Calculated properties

r²SCAN+rVV10 gives a parallel bilayer of WSi2N4 sliding from AbBcBbA BcCaCcB to AbBcBbA CaAbAaC stacking (+2% in-plane biaxial strain, sites labeled bottom to top, uppercase for anions and lowercase for cations) (remark: this method missed its lab check) a Frenkel–Kontorova soliton width for a shear wall of 6.78 nm. optB86b-vdW predicts that a bilayer of WSSe (Se-W-S from the bottom) on WSSe (S-W-Se from the bottom) sliding from AbA BcB to AbA CaC stacking (-4% in-plane biaxial strain, sites labeled bottom to top, uppercase for anions and lowercase for cations) (remark: the same calculation in r2SCAN+rVV10 missed its lab check; sensitive to the choice of valence shells) has a Frenkel–Kontorova soliton width for a shear wall of 5.29 nm.